Computed values

fcc rhodium metal, substitutional Y impurity | GGA-PBEsol (remark: this method missed its lab check) | Ω_rel 8.9 Å³ | strain derivative of the formation energy under tensile biaxial strain in the (111) plane -241 meV/% | slope of defect formation energy vs. axial tensile strain, uniaxial stress in the [100] direction -64 meV/%
ordered Hf0.5Zr0.5O2 (Pc, #7), Ga substitutional on Hf, ordered alloy, ground-state structure in each charge state | DD-r2SCAN (remark: not checked against measurements) | relaxation volume in charge state -1 with the Fermi level at the valence band maximum -0.5 Å³ | Ω_rel for q = -1 with E_F at the conduction-band minimum -2.6 Å³ | slope of defect formation energy vs. (001) biaxial tensile strain, charge state -1, Fermi level at VBM 14 meV/% | ∂E_form/∂ε for [100] uniaxial loading with free lateral relaxation, tensile strain positive, charge -1, Fermi energy at the VBM 1 meV/%
zincblende Si0.5Ge0.5 (F-43m, #216), interstitial Ni atom, ordered alloy, ground-state structure in each charge state | r²SCAN (remark: not checked against measurements) | defect relaxation volume for q = 0 5.7 Å³ | formation energy sensitivity to equibiaxial tensile strain in the (001) plane for the defect with charge 0, ∂E_form/∂ε -39 meV/% | rate of change of the formation energy with uniaxial-stress tensile strain along [110], q = 0, lowest value over orientations -28 meV/% | highest slope of formation energy vs. tensile strain among defect orientations, uniaxial stress along [110], charge 0 -10 meV/%
4H-silicon carbide, interstitial Mo atom, most stable geometry for each charge state | DD-r2SCAN (remark: not checked against measurements) | defect relaxation volume for q = 0 14.4 Å³ | formation energy sensitivity to equibiaxial tensile strain in the (001) plane for the defect with charge 0, ∂E_form/∂ε -538 meV/% | ∂E_form/∂ε for [100] uniaxial loading with free lateral relaxation, tensile strain positive, charge 0 -214 meV/%
diamond cubic Si (Fd-3m), interstitial Ru, in its lowest form at each charge | DD-r2SCAN | defect relaxation volume for q = 0 2.5 Å³ | formation energy sensitivity to equibiaxial tensile strain in the (001) plane for the defect with charge 0, ∂E_form/∂ε -20 meV/% | ∂E_form/∂ε for [110] uniaxial loading with free lateral relaxation, tensile strain positive, charge 0 -9 meV/%
wurtzite aluminum nitride (P6_3mc, #186), C substitutional on N, most stable geometry for each charge state | r²SCAN (remark: not checked against measurements) | relaxation volume in charge state -1 with the Fermi level at the valence band maximum 4.3 Å³ | Ω_rel for q = -1 with E_F at the conduction-band minimum -2.4 Å³ | slope of defect formation energy vs. (001) biaxial tensile strain, charge state -1, Fermi level at VBM -198 meV/% | ∂E_form/∂ε for [100] uniaxial loading with free lateral relaxation, tensile strain positive, charge -1, Fermi energy at the VBM -71 meV/%
rocksalt zirconium mononitride (Fm-3m, #225), Y substitutional on Zr | GGA-PBEsol (remark: not checked against measurements) | Ω_rel 3.9 Å³ | strain derivative of the formation energy under tensile biaxial strain in the (001) plane -106 meV/% | slope of defect formation energy vs. axial tensile strain, uniaxial stress in the [100] direction -44 meV/%
trimolybdenum silicide (Pm-3n, #223), B substitutional on Si | r²SCAN | point-defect relaxation volume from a 216-site supercell calculation -5.2 Å³ | nearest defect atom–Mo distance 2.69 angstrom | Bader charge of the B defect atom -0.84 e